| Compound | Space group | System | Method | Remark | Result |
|---|---|---|---|---|---|
| ScIn3O6 | P-6m2 | - | DFT-HSE06 | - | volume 13.1 Å³/atom |
| CdSnS2 | Amm2 | - | rVV10 | - | formation energy -0.50 eV/atom |
| monoclinic Mg2Pt2Ga | #12 | - | HSEsol | - | calculated band gap 0.00 eV |
| PtAl6Ge2 | P-62m | - | DFT (LDA) | - | calculated band gap 0.00 eV |
| D022 VNi3 | #139 | (001) in-plane biaxial strain of -1.5% | DFT-HSE06 | without LO-TO splitting | highest zone-center phonon 303 cm-1 |
| Rb2ClBr | P4/mmm | on the lattice of Cs2ClBr | DFT-HSE06 | - | calculated smallest direct gap 5.279 eV |
| rhombohedral BaPH | #160 | - | DFT-PBEsol | without LO-TO splitting | highest zone-center phonon 2099 cm-1 |
| In4GaP4As | I-4m2 | at 2 GPa | r2SCAN+D3(BJ)-ATM | - | volume 24.2 Å³/atom |